DFT results

Q: What does HSE06 hybrid DFT give for the V$_\text{O}$–N$_\text{O}$ center in rutile stannic oxide (in its lowest form at each charge) (remark: not checked against measurements)?
A: The ΔV$_{rel}$ (q = +1, E$_F$ = E$_V$) is 3.2 Å3, the relaxation volume in charge state +1 with the Fermi level at the conduction band minimum is 12.0 Å3, the linear strain dependence of the formation energy under in-plane biaxial tension on (001), defect charge +1, Fermi level pinned at the valence band edge is -23 meV/% and the dE^f/dε under [100] uniaxial tension, charge state +1, E$_F$ = E$_V$ is -5 meV/%.

Task: estimate the ωB97M-V//ωB97X-D3(BJ) result for gaseous IrCl(PF3)2 (name: chlorobis(trifluorophosphine)iridium).
Answer: proportion of Ir 5d character in the vertically ionised molecular orbital 77 %, proportion of Ir 6s character in the vertically ionised molecular orbital 18 % and √⟨r²⟩ of the orbital emptied upon vertical ionization 1.3 angstrom

Q: What does r2SCAN meta-GGA give for a Ga atom (neighbours O at 1.85, 1.86, 1.87 and 1.90 Å; nearest metal Zn at 2.85 Å; 2.44 Å from the defect) at interstitial H (charge +1; as a hydroxyl; nearest metals Ga at 2.4 Å, Zn at 2.6 Å, Zn at 2.8 Å, Ga at 2.8 Å and In at 3.0 Å) in non-crystalline In–Ga–Zn oxide with [In]:[Ga]:[Zn] = 1:1:2 (remark: such values missed their lab check; a learned potential made the glass)?
A: The ⁷¹Ga C_Q is -18.3 MHz and the electric-field-gradient (EFG) asymmetry η is 0.66.

Task: estimate the RPBE result for the Si$_2$H$_6$ adsorption complex on clean Ru(0001) (coverage 0.99 per nm², reacted: split into Si2H2 (on Ru) and 4 × H (on Ru), 4 Si-H bonds opened) (remark: the same calculation in r2SCAN+rVV10 missed its lab check).
Answer: adsorption energy of the reacted state relative to the gas-phase molecule (negative if exothermic) -4.35 eV

Q: What does r2SCAN meta-GGA give for Al–vacancy pair on the Sc sublattice in intermetallic Al$_2$Sc (Fd$\bar{3}$m) (remark: this method missed its lab check on diffusion in compounds)?
A: The defect formation energy (effective), E$_f$^eff, for the on-stoichiometry crystal at 300 °C is 3.67 eV.

Q: What does LAK on r2SCAN geometries give for an O atom (bonded to 2 In and 2 Zn; 3.14 Å from the defect) at an O vacancy (charge 0; the missing O was bonded to 1 In and 3 Zn; nearest metals In at 1.5 Å, Zn at 1.8 Å, Zn at 1.9 Å, Zn at 2.6 Å and Zn at 3.0 Å) in non-crystalline In–Ga–Zn oxide with [In]:[Ga]:[Zn] = 5:1:6 (remark: such values missed their lab check; a learned potential made the glass)?
A: The NQCC C_Q for ¹⁷O is 2.30 MHz.

Task: estimate the r2SCAN+rVV10//rev-vdW-DF2 result for the reaction MoO2Br2* + SiH3* → MoO2Br* + SiH3Br* on Mo(110) (remark: the same calculation in rev-vdW-DF2 missed its lab check; a much lower path may exist; only an estimate, as no saddle converged; further bonds break past the saddle).
Answer: transition-state energy relative to the separately adsorbed reactants 5.21 eV

Q: What does HSE06 hybrid DFT give for Ru_Pt defect in a free-standing 1T-PtS$_2$ monolayer (remark: such values missed their lab check)?
A: The (0/-) defect level above the top of the valence band is 1.43 eV, the (0/-) defect level below the bottom of the conduction band is 1.26 eV and the charge-state transition energy E(0/-1) on the absolute vacuum scale is -5.59 eV.

Task: estimate the ωB97M-V//ωB97X-D3(BJ) result for the gas-phase dissociation SbH2(iPr)⁺ → SbH2⁺ + iPr (remark: not checked against measurements).
Answer: 0 K dissociation energy 2.39 eV

Task: estimate the r2SCAN meta-GGA result for a W vacancy in a stack of orthorhombic Hf0.5Zr0.5O2 between W(001) electrodes with 6.0 more O per nm² (in the electrode's outer plane at interface 1, at a site bonded to 2 O + 6 W, 7.5×10¹³ per cm²) (remark: one site in one model; includes another atom's leaving its site).
Answer: nearest O-O distance spanning the vacancy 2.67 angstrom

Task: estimate the DFT (PBEsol) result for O at the Σ5 (310)[001] symmetric tilt grain boundary in fcc Al (one solute atom per 1.01 nm²) (remark: only its sign in r2SCAN was checked against measurements).
Answer: solute-induced change in the work of separation per solute atom in the Rice-Wang model, lowest-energy site on either fracture surface (negative = embrittling) -0.32 eV

Q: What does RPBE on r2SCAN+rVV10 geometries give for a shorted capacitor of polar (Pca21) Hf0.5Zr0.5O2 (001) between Mo(110) electrodes (8 cation planes thick, ordered alloy, bcc Mo strained to fit the film, abrupt single-domain model, polarization counted from cubic fluorite, with Y in place of all the outermost cations and 1/2 O removed for each outermost cation at its top interface, at the top electrode) (remark: the same calculation in r2SCAN+rVV10 missed its lab check; includes any change in the interface's bonding)?
A: The Δφ$_{Bn}$ on switching P from pointing toward the electrode to pointing away from it is 2.03 eV.

Q: What does r2SCAN meta-GGA give for an O atom (bonded to 3 Ga; 3.22 Å from the defect) at an O vacancy (charge +2; the missing O was bonded to 2 Ga and 1 Zn; nearest metals Zn at 2.6 Å, Ga at 2.9 Å, Ga at 3.0 Å, Ga at 3.1 Å and Ga at 3.2 Å) in amorphous GaZnO_x (Ga/Zn = 2/1) (remark: not checked against measurements; a learned potential made the glass; without the cell's charged background, about 0.2 eV higher per unit of positive charge; with the core hole its sign may differ)?
A: The O 1s XPS binding energy shift (initial-state approximation) referenced to the mean of all O sites in the defect-free film is 0.34 eV and the initial-state contribution to the O 1s binding energy shift, referenced to the same atom with no defect present is -0.16 eV.

Q: What does ωB97M-V//ωB97X-D3(BJ) give for gaseous Ni(CO)2(NCMe) (name: (acetonitrile)dicarbonylnickel) (remark: not checked against measurements)?
A: The EA_ad is 0.07 eV and the vertical electron detachment energy of the anion is 1.03 eV.

Task: estimate the r2SCAN meta-GGA result for tetragonal (P42/nmc) HfO2 with Ba on 3.12% of the cation sites and compensating vacancies on 1.56% of the O sites (clamped to the polar phase's (111) plane at -1% biaxial strain, in its own lowest orientation, one quasi-random Hf31BaO63 cell) (remark: not checked against measurements; the tetragonal cell is distorted, and is tetragonal only on average).
Answer: direction-averaged optical permittivity 4.73

Task: estimate the r2SCAN + T-matrix and Boltzmann transport result for the point defect N$_\text{As}$ in gallium(III) arsenide (neutral, 1e20 defects/cm³, 300 K, relaxation-time approximation) (remark: this method missed its lab check).
Answer: upper cutoff frequency for 50% of the cumulative phonon thermal conductivity 1.5 THz and Λ$_{ph}$ at 50% cumulative κ$_{ph}$ 280 nm

Task: estimate the PBE0-D3(BJ)/SMD//B3LYP-D4 result for aqueous-phase Si–F bond scission in Si(OH)F$_2$-F by water (aided by HF) (3 further explicit waters, etchant at 1 mol/L, associative path) (remark: this method missed its lab check).
Answer: maximum Gibbs energy rise from the reactants or any on- or off-path minimum to a later transition state at 25 °C 55.2 kJ/mol and base-10 logarithm of the per-bond Eyring rate in s⁻¹ at 25 °C and an etchant concentration of 1 mol L⁻¹ 3.1

Task: estimate the r2SCAN meta-GGA result for a Zn atom (bonded to 4 O at 1.89 to 2.06 Å) in amorphous In-Ga-Zn oxide (In:Ga:Zn = 1:3:2) (defect-free, quenched sample 2) (remark: such values missed their lab check; a learned potential made the glass).
Answer: C_Q(⁶⁷Zn) -19.7 MHz and electric-field-gradient (EFG) asymmetry η 0.15

Task: estimate the ωB97M-V/SMD//B3LYP-D4 with no outer waters result for aqueous [WO2Cl2(OH)2]²⁻ (distorted octahedral, singlet).
Answer: WBI(W–Cl) 0.30, W–oxo bond order (Wiberg) 1.60 and tungsten–hydroxo Wiberg bond order (WBO) 0.74

Q: What does PBE0-D3(BJ)//ωB97X-D3(BJ) give for the gas-phase dissociative electron attachment e⁻ + InS → In⁻ + S (remark: not checked against measurements; an atom's spin-orbit lowering may be too small)?
A: The reaction threshold energy from thermochemistry at 0 K is 2.71 eV.

Q: What does r2SCAN meta-GGA give for an In atom (bonded to 6 O; 2.06 Å from the defect) at an O vacancy (charge +2; the missing O was bonded to 3 In and 1 Ga; nearest metals In at 2.1 Å, In at 2.5 Å, In at 2.5 Å, Ga at 2.8 Å and Ga at 3.7 Å) in amorphous In-Ga-Zn oxide (In:Ga:Zn = 3:2:1) (remark: such values missed their lab check, which had only other elements; a learned potential made the glass)?
A: The quadrupole coupling constant C_Q of ¹¹⁵In is -238 MHz and the electric-field-gradient (EFG) asymmetry η is 0.40.

Q: What does rev-vdW-DF2 give for the step in which adsorbed CH$_2$CHCH$_2$ and adsorbed O react to give adsorbed CH$_2$CHCH and adsorbed OH on Co(0001)?
A: The d$_{TS}$(C-H), breaking bond is 1.46 angstrom, the TS H···O distance (bond formation) is 1.25 angstrom, the imaginary frequency of the transition state (magnitude, rigid slab) is 1494 cm^-1, the q$_{Bader}$(ads) at the TS is -1.34 e and the zero-point energy correction to the forward activation energy is -0.13 eV.

Q: What does DFT (PBEsol) give for rock-salt MgO with 1 Be for Mg in 16 formula units ((111) film at +1% biaxial strain, space group Cm, pseudocubic axes a ≤ b ≤ c, single domain at 0 K and fixed strain) (remark: the same calculation in r2SCAN+rVV10 missed its lab check; r2SCAN+rVV10 misses the rise in permittivity seen in real (Be,Mg)O films)?
A: The lowest principal static k-value is 10.5, the middle eigenvalue of the static dielectric tensor is 10.6 and the largest principal static dielectric constant is 11.2.

Task: estimate the r2SCAN+rVV10 result for an unsupported (10$\bar{1}$0) nanosheet of 6 cation layers taken from the wurtzite polymorph of AlN (P6_3mc) (2×1 cell, with 2 HCl taken up on each face per 31 Å² cell) (remark: not checked against measurements).
Answer: average cation–Cl bond length for surface Cl coordinated to 1 cation 2.11 angstrom, ⟨q$_{Bader}$⟩ for surface Cl coordinated by 1 cation -0.80 e, average surface M–N_4c bond length 1.89 angstrom, mean net Bader charge of surface N coordinated to 4 metal atoms -2.41 e, average metal–NH bond length of surface μ_3-NH 1.88 angstrom and average net charge from Bader analysis of surface NH attached to 3 metal centers -1.62 e

Q: What does HSE06-D3(BJ)//r2SCAN+rVV10 give for the reaction Al* + 3 F* + 3 Ga(NMe2)3(g) → Al vacancy + Al(NMe2)3(g) + 3 GaF(NMe2)2(g) at a top Al atom (originally bonded to 5 F) on 5-coordinate surface site on α-AlF$_3$(01$\bar{1}$2) (1.92 nm² cell) (remark: r2SCAN+rVV10 missed its lab check on which materials etch)?
A: The net reaction energy per atom removed is 6.16 eV.

Q: What does r2SCAN+rVV10 give for Co3 cluster adsorbed on clean TiN(100) (unreacted with the surface) (remark: this method missed its lab check)?
A: The energy of the heaped or upright form less the flat-lying form is 0.25 eV.

Task: estimate the r2SCAN+rVV10 result for the reaction PH2* → PH* + H* (decomposition of an adsorbed fragment; the group's H moves to a surface C atom that is two bonds from its site) at two neighbouring top atoms (C-PH2 and bare C) on otherwise H-covered 4H-SiC(000-1) (0.98 nm² cell).
Answer: bond distance of the new H-C bond in the product state 1.10 angstrom

Task: estimate the r2SCAN on HSE06 geometries result for the C$_\text{O}$–As$_\text{Si}$ center in α-quartz silicon dioxide (charge 0, spin 1/2, about C1 symmetry, nucleus: O with 1 C at 1.35 Å and 1 Si at 1.64 Å, 1.35 Å from the atom with the most spin).
Answer: oxygen-17 quadrupole coupling constant (QCC) -9.64 MHz and N↑ − N↓ in the atom's Voronoi cell 0.111 electrons

Q: What does rev-vdW-DF2 give for SiH$_3$F* on the Si-terminated RhSi(011) surface (MnP structure type, axes b < a < c) (remark: some starts fell apart, so it may be short-lived)?
A: The closest Si(ads)–Rh(surf) contact is 2.31 angstrom, the shortest bond from adsorbate Si to surface Si is 2.58 angstrom, the closest H(ads)–Si(surf) contact is 1.68 angstrom, the closest H(ads)–Rh(surf) contact is 1.71 angstrom, the adsorbate F–Si bond length is 1.61 angstrom and the longest silicon-hydrogen bond length in the adsorbate is 1.74 angstrom.

Task: estimate the r2SCAN on HSE06 geometries result for the V$_\text{N}$–B$_\text{Si}$ center in sinoite (disilicon dinitride oxide) (charge -1, spin 1/2, about C1 symmetry, nucleus: Si with 1 O at 1.65 Å, 2 N at 1.74 to 1.77 Å and 1 Si at 2.48 Å, 3.43 Å from the atom with the most spin) (remark: this charge is never the stable one).
Answer: N↑ − N↓ in the atom's Voronoi cell 0.165 electrons

Task: estimate the LAK + Landauer transport result for the Σ79 (10 7 3)[-111] symmetric tilt grain boundary in fcc Cu (remark: the same calculation in r2SCAN missed its lab check).
Answer: specific resistance 0.149 fΩ m², 1 − T̄ (T̄ = mean electron transmission probability) 14.6 % and specific Landauer conductance (per unit area) 0.9799 ×10¹⁵ S/m²

Q: What does B2GP-PLYP-D3(BJ)//ωB97X-D3(BJ) give for gaseous WCp(CO)⁻ (singlet, anion of: carbonyl(cyclopentadienyl)tungsten) (remark: a ground state's spin is unsure; the ion may have a lower form)?
A: The electronic energy difference (triplet minus singlet) is 0.07 eV and the electronic energy difference E(quintet) − E(singlet) is 0.27 eV.